Simulation summary

According to BLYP, the (11-20) surface of Ti2NO in R-3m (9.0 Å slab) (remark: doubtful: it includes the strain energy of another functional's geometry) has a surface formation energy of 1.89 J/m². At the GGA-PBE level, Sb substituting for S in LaCuOS in P4/nmm (1 in 8) shows a calculated maximum gap around the Fermi energy of 1.379 eV and a calculated gap between the highest occupied and lowest unoccupied levels of 0.000 eV. In experiments on undoped LaCuOS (ZrCuSiAs type, P4/nmm), the band gap is 3.1 eV (direct). At the GGA-PBEsol level, the (11-20) surface of InAlNSb in P3m1 (9.7 Å slab) shows a surface formation energy of 0.20 J/m². According to GGA-PBEsol, substitutional Ge on the As site in ZrCuSiAs in P4/nmm (on 1 of 8 sublattice sites) has an electronic density of states near the Fermi level (within about 0.4 eV) of 0.200 states/eV per atom.